First-principles data

At the r2SCAN ΔSCF on r2SCAN+rVV10 geometries level, a C atom (in a molecule with no bond to the surface; bonded to 2 H, N and C; one of 2 alike) of intact adsorbed trimethyl(pyrrolidino)silane on α-cristobalite SiO2(101) with 4.9 single silanols per nm² (coverage 0.61 per nm²) (remark: its lab check passed, but had no case like this) shows a C 1s core-level binding energy (CLBE, from the surface's pre-adsorption vacuum level, aligned to one measured peak) of 291.21 eV.